DFT results

We ran DFT (r2SCAN) on MgO (magnesia) [#160] and found that its softest optical mode frequency at q = 0 (negative if unstable) is 150.5 1/cm.
We ran hybrid DFT (HSE06) on Ba₂FeTaO₆ (barium iron tantalate) [#225] (on the lattice of Ba2AlTaO6) and found that its softest optical mode frequency at q = 0 (negative if unstable) is 136.9 1/cm.
When ordered InP₀.₈₇₅As₀.₁₂₅ [#160] is calculated with DFT (r2SCAN), the softest optical mode frequency at q = 0 (negative if unstable) is 26.98 1/cm, the lattice thermal conductivity at room temperature, averaged over x, y and z is 35.71 W/m-K, the in-plane (⊥ c) lattice thermal conductivity at room temperature is 37.14 W/m-K, the lattice thermal conductivity in the c direction at room temperature is 32.85 W/m-K and the lattice thermal conductivity (κxx + κyy + κzz)/3 at room temperature with one isotope per element is 35.89 W/m-K.
We ran SevenNet-l3i5 (machine-learned potential) on BaLaNi₂As₂ [#164] and found that its softest optical mode frequency at q = 0 (negative if unstable) is 64.84 1/cm.
We ran rev-vdW-DF2 on SiCl₄ (tetrachlorosilane) [#15] (at 3 GPa) and found that its softest optical mode frequency at q = 0 (negative if unstable) is 68.18 1/cm.
When Sn2SSe2Te [P3m1] is calculated with rVV10, the softest optical mode frequency at q = 0 (negative if unstable) is 23.49 1/cm.
When CaSnTe₂ [#166] is calculated with PET-MAD-S 1.6 (machine-learned potential), the softest optical mode frequency at q = 0 (negative if unstable) is 61.75 1/cm.
We ran SevenNet-l3i5 (machine-learned potential) on InGa₂AlSb₄ [#111] (+2% biaxial strain in the (001) plane) and found that its softest optical mode frequency at q = 0 (negative if unstable) is 46.37 1/cm.
We ran DFT-PBEsol on Ta₂CN [#156] (-3% biaxial strain in the (0001) plane) and found that its softest optical mode frequency at q = 0 (negative if unstable) is 66.56 1/cm.
When SrAg₄Sb₂ [#166] (+3% uniaxial strain along [11-20]) is calculated with PET-OMat-S (machine-learned potential), the softest optical mode frequency at q = 0 (negative if unstable) is 34.17 1/cm.
We ran SevenNet-l3i5 (machine-learned potential) on ScNi₆P₄ [#187] and found that its softest optical mode frequency at q = 0 (negative if unstable) is 60.95 1/cm.
We ran DFT-PBEsol on Hf₂TiRu₃Fe₃Sn₃ [#44] (on the lattice of Hf2TiRu3Fe3Ge3) and found that its softest optical mode frequency at q = 0 (negative if unstable) is 124.0 1/cm.
When Ni₂InAuSn₂ [#115] is calculated with DFT (r2SCAN), the softest optical mode frequency at q = 0 (negative if unstable) is 72.72 1/cm.
We ran DFT (r2SCAN) on BiInO3 [Pna21] (+0.5% biaxial strain in the (010) plane) and found that its softest optical mode frequency at q = 0 (negative if unstable) is 61.37 1/cm.
When BaCa₂MgO [#123] is calculated with DFT (LDA), the softest optical mode frequency at q = 0 (negative if unstable) is 91.23 1/cm.
When CdHg₃Zn₂Se₆ [#156] is calculated with Stillinger-Weber (force field), the softest optical mode frequency at q = 0 (negative if unstable) is 23.01 1/cm.
When MgPb₂SnS₄ [#10] is calculated with DFT-PBEsol, the softest optical mode frequency at q = 0 (negative if unstable) is 43.35 1/cm.
We ran DFT (r2SCAN) on TaIn₃ [#139] and found that its softest optical mode frequency at q = 0 (negative if unstable) is 74.53 1/cm.
We ran DFT (LDA) on MgCu₂In [#225] and found that its softest optical mode frequency at q = 0 (negative if unstable) is 108.8 1/cm.
When YScSn₂ [#38] is calculated with hybrid DFT (HSE06), the softest optical mode frequency at q = 0 (negative if unstable) is 72.09 1/cm.
When HfZr₃CN₃ [#221] is calculated with DFT-PBEsol, the softest optical mode frequency at q = 0 (negative if unstable) is 168.2 1/cm, the λep is 0.549 and the electron mean free path λ (300 K) is 7.207 nm.
We ran PET-OMat-S (machine-learned potential) on Lu₂Zn₂Al₄SiGe [#38] and found that its softest optical mode frequency at q = 0 (negative if unstable) is 46.67 1/cm.
We ran DFT (r2SCAN) on L12 Mn3Ge [Pm-3m] and found that its softest optical mode frequency at q = 0 (negative if unstable) is 182.5 1/cm.
We ran DFT (r2SCAN) on In₃As₂Sb [#44] and found that its softest optical mode frequency at q = 0 (negative if unstable) is 46.82 1/cm, its lattice thermal conductivity at room temperature, averaged over x, y and z is 13.46 W/m-K and its lattice thermal conductivity (κxx + κyy + κzz)/3 at room temperature with one isotope per element is 13.49 W/m-K.